Calculated properties

orthorhombic In4PtSr [Cmcm], (110) surface, 8.8-Å-thick slab by PBEsol -> work function φ 3.50 eV
hexagonal Ir6MoV [P-6m2], neutral Ir vacancy defect (Va_Ir) (site 2 of 2), vs. pure elements, 24 atoms/cell by PET-MAD-S 1.6 (machine-learned potential) -> E_form 2.85 eV